Calculated properties

According to harmonic transition-state theory on rev-vdW-DF2, the reaction RhCl(CO)* → RhCl* + CO* on Rh(211) precovered with 15.0 O per nm² (1.07 nm² cell) (remark: this method missed its lab check on clean surfaces' barriers; the surface itself rearranges; the layer rearranges into a higher form than its reference, and a lower one may exist; an adsorbed state may be short-lived; the search may have missed a lower arrangement of the layer) has a log₁₀(k_−1/s⁻¹), reverse step, per site with θ = 1 for each reacting adsorbate, T = 300 °C of 0.0. At the harmonic transition-state theory on RPBE//rev-vdW-DF2 level, the reaction CF2O* → CF2* + O* on Ir(100) shows a log₁₀(k_−1/s⁻¹), reverse step, per site with θ = 1 for each reacting adsorbate, T = 300 °C of 5.5 and a log10 of the reactive sticking probability at 300 °C of -11.3.